DFT results

Crystal; Space group; Case; Method; Remark; Result; experimental value
scheelite-type YVO4; I41/a; -; GLLB-SC; -; calculated band gap 4.69 eV; YVO4 (I41/amd): optical gap 4.0 eV (absorption edge, approximate)
monoclinic C8H20AuF6N4P; C2/m; under 1 GPa; HSE06+D3; doubtful: the k-points may have missed a band edge, or a crossing of bands; calculated smallest direct gap 4.834 eV; -